DFT results

With GGA-PBEsol, we obtain for the (11-20) surface of TiMoN2 in P-6m2 (5.7 Å film) a calculated band gap of 0.00 eV.